Formula	Functional	Shortest Ru-Si distance (adsorbate Ru, surface Si) [Å]	Shortest ruthenium-ruthenium bond from adsorbate to surface [Å]	Length of the longest Ru-P bond within the adsorbed species [Å]	Length of the longest F-P bond within the adsorbed species [Å]
Ru(PF3)3 on the Ru/Si-terminated CsCl-type RuSi(110) surface	rev-vdW-DF2	2.46	3.00	2.22	1.59